Computed values

Task: estimate the r2SCAN result for Ti_Mo in a-MoN (avg. over sites) (remark: not checked against measurements; a learned potential made the glass; only 2 sites gave a value; sites were chosen for an easy hop of the host's atom).
Answer: binding energy to a neighbouring Mo vacancy (positive if they attract) 0.20 eV and activation energy of the vacancy hop relative to Mo's own (barrier difference less binding) -0.61 eV

Task: estimate the r2SCAN result for Ir on Mo's site in amorphous Mo2C (mean over sites) (remark: not checked against measurements; a learned potential made the glass; some hops differ from the host atom's; sites were chosen for an easy hop of the host's atom).
Answer: binding energy to a neighbouring Mo vacancy (positive if they attract) 0.21 eV and activation energy of the vacancy hop relative to Mo's own (barrier difference less binding) -0.26 eV

Task: estimate the r2SCAN result for Rh on Mo's site in amorphous Mo2C (mean over sites) (remark: not checked against measurements; a learned potential made the glass; sites were chosen for an easy hop of the host's atom).
Answer: binding energy to a neighbouring Mo vacancy (positive if they attract) 0.24 eV, barrier to hop into a neighbouring Mo vacancy 0.65 eV and activation energy of the vacancy hop relative to Mo's own (barrier difference less binding) -0.46 eV

Task: estimate the PBEsol on r2SCAN geometries result for Ru on Mo's site in amorphous Mo2C (mean over sites) (remark: not checked against measurements; a learned potential made the glass; some hops differ from the host atom's; sites were chosen for an easy hop of the host's atom).
Answer: binding energy to a neighbouring Mo vacancy (positive if they attract) 0.13 eV and activation energy of the vacancy hop relative to Mo's own (barrier difference less binding) -0.06 eV

Q: What does RPBE on r2SCAN geometries give for Al_Mo in a-MoN (avg. over sites) (remark: not checked against measurements; a learned potential made the glass; some hops differ from the host atom's; only 2 sites gave a value; sites were chosen for an easy hop of the host's atom)?
A: The binding energy to a neighbouring Mo vacancy (positive if they attract) is 0.45 eV and the activation energy of the vacancy hop relative to Mo's own (barrier difference less binding) is -1.07 eV.

Task: estimate the r2SCAN result for Ir on Mo's site in amorphous MoN (mean over sites) (remark: not checked against measurements; a learned potential made the glass; only 2 sites gave a value; sites were chosen for an easy hop of the host's atom).
Answer: binding energy to a neighbouring Mo vacancy (positive if they attract) 0.29 eV